Computed values

r²SCAN gives Co3Ir [Pmmn] a states at the Fermi level per eV per atom of its element (Co 3d) of 0.75 and a states at the Fermi level per eV per atom of its element (Ir 5d) of 0.43.